With r2SCAN, we obtain for an In atom (bonded to 5 O; 3.96 Å from the defect) at an O vacancy (charge 0; the missing O was bonded to 1 In, 1 Ga and 1 Zn; nearest metals Ga at 1.6 Å, Zn at 1.7 Å, In at 2.3 Å, In at 3.0 Å and Zn at 3.1 Å) in In-Ga-Zn oxide (amorphous, 4:2:3 metal atomic ratio) (remark: such values missed their lab check, which had only other elements; a learned potential made the glass) a ¹¹⁵In nuclear quadrupole coupling constant (C_Q) of -228 MHz and a η (EFG) of 0.34.
Calculations on an In atom (bonded to 5 O; 2.59 Å from the defect) at interstitial H (charge -1; as a hydroxyl; nearest metals In at 2.6 Å, Ga at 2.6 Å, Ga at 3.1 Å, In at 3.3 Å and Ga at 3.4 Å) in amorphous InGaZnO4 of low density (5.53 g/cm³) with HSE06 on r2SCAN geometries (remark: such values missed their lab check, which had only other elements; a learned potential made the glass; metals trap two of the electrons, and in HSE06 such forms are almost never as stable as charge +1) yield a ¹¹⁵In nuclear quadrupole coupling constant (C_Q) of -292 MHz.
With r2SCAN, we obtain for an In atom (bonded to 6 O; 3.59 Å from the defect) at an O vacancy holding one H (charge -1; as H on metal; the missing O was bonded to 1 Ga and 2 Zn; nearest metals In at 1.6 Å, In at 1.8 Å, Zn at 1.9 Å, Zn at 3.5 Å and In at 3.6 Å) in In-Ga-Zn oxide (amorphous, 5:1:3 metal atomic ratio) (remark: such values missed their lab check, which had only other elements; a learned potential made the glass; it may ionize in a larger cell; metals trap two of the electrons, and in HSE06 such forms are almost never as stable as charge +1) a ¹¹⁵In nuclear quadrupole coupling constant (C_Q) of -225 MHz and a η (EFG) of 0.57.
Calculations on an In atom (bonded to 5 O; 3.53 Å from the defect) at an O vacancy holding one H (charge -1; as H on metal; the missing O was bonded to 2 In, 1 Ga and 1 Zn; nearest metals Ga at 1.9 Å, Zn at 1.9 Å, In at 2.1 Å, In at 2.3 Å and In at 3.7 Å) in In-Ga-Zn oxide (amorphous, 3:1:2 metal atomic ratio) with LAK on r2SCAN geometries (remark: such values missed their lab check, which had only other elements; a learned potential made the glass; metals trap two of the electrons, and in HSE06 such forms are almost never as stable as charge +1) yield a ¹¹⁵In nuclear quadrupole coupling constant (C_Q) of -265 MHz.
Calculations on an In atom (bonded to 5 O at 2.09 to 2.32 Å) in non-crystalline In-Zn oxide of metal composition In:Zn = 1:3 (defect-free, quenched sample 2) with r2SCAN with semicore states (remark: such values missed their lab check, which had only other elements; a learned potential made the glass) yield a ¹¹⁵In nuclear quadrupole coupling constant (C_Q) of -253 MHz.
With r2SCAN, we obtain for an In atom (bonded to 5 O; 3.68 Å from the defect) at an O vacancy (charge 0; the missing O was bonded to 2 In and 2 Zn; nearest metals In at 1.8 Å, Zn at 2.0 Å, Zn at 2.1 Å, In at 2.4 Å and Zn at 3.2 Å) in In-Ga-Zn oxide (amorphous, 3:1:1 metal atomic ratio) (remark: such values missed their lab check, which had only other elements; a learned potential made the glass) a ¹¹⁵In nuclear quadrupole coupling constant (C_Q) of 157 MHz and a η (EFG) of 0.37.
Calculations on an In atom (bonded to 6 O; 3.53 Å from the defect) at an O vacancy holding one H (charge -1; as H on metal; the missing O was bonded to 2 In and 1 Ga; nearest metals In at 1.4 Å, In at 1.9 Å, Ga at 2.2 Å, In at 3.4 Å and In at 3.4 Å) in non-crystalline In-Ga oxide of metal composition In:Ga = 2:1 with LAK on r2SCAN geometries (remark: such values missed their lab check, which had only other elements; a learned potential made the glass; metals trap two of the electrons, and in HSE06 such forms are almost never as stable as charge +1) yield a ¹¹⁵In nuclear quadrupole coupling constant (C_Q) of -88 MHz.
Calculations on an In atom (with a share of the trapped electrons; neighbours O at 2.09, 2.10, 2.14 and 2.19 Å; nearest metal In at 2.95 Å; 3.92 Å from the defect) at interstitial H (charge -1; as a hydroxyl; nearest metals In at 2.6 Å, In at 2.6 Å, Zn at 2.7 Å, In at 2.7 Å and In at 2.9 Å) in non-crystalline In-Zn oxide of metal composition In:Zn = 1:1 with LAK on r2SCAN geometries (remark: such values missed their lab check, which had only other elements; a learned potential made the glass; it may ionize in a larger cell; metals trap two of the electrons, and in HSE06 such forms are almost never as stable as charge +1) yield a ¹¹⁵In nuclear quadrupole coupling constant (C_Q) of 258 MHz and a η (EFG) of 0.77.